Calculated properties

intermetallic TmPtAl (P-62m) by PBE => V/N 19.3 Å3/atom
scandium thallium carbide (Sc₃TlC) (Pm-3m) by PBE => V/N 18.9 Å3/atom